Simulation summary

With EAM (force field), we obtain for Al3Cu [Pm-3m] an enthalpy of mixing ΔH_mix with respect to pure Fm-3m copper and Fm-3m aluminum of -120.1 meV/atom.